Simulation summary

Calculations on Co on Ga's site in zinc-blende GaAs (F-43m) (charge -1, spin 3/2, about Td symmetry, nucleus: As with 4 Ga at 2.45 to 2.46 Å, 10.12 Å from the atom with the most spin, mean of 12 alike) with DD-PBE0 on HSE06 geometries yield a quadrupole coupling eQVzz/h of ⁷⁵As of -1.52 MHz and a net spin on the atom (in its Voronoi cell) of 0.003 electrons.